r2SCAN+rVV10 run on a single C adatom on monolayer 1T-PtSe2 (remark: the adatom is metastable, as it's lower once it enters or rearranges the surface) finished: distance to the nearest Se atom (at its lowest site) = 1.80 Å, height above the clean surface's outermost atom (at its lowest site) = 0.13 Å, magnitude of its Hirshfeld spin moment (at its lowest site) = 0.00 μB
DD-PBE0 on r2SCAN+rVV10 geometries run on Sc/Nb-substituted BaTiO₃ in the perovskite structure (1 Ti-site Sc and 1 Ti-site Nb per 8 f.u.), most stable configuration found, cell and ions fully relaxed, Cm symmetry (remark: not checked against measurements) finished: computed band gap = 3.54 eV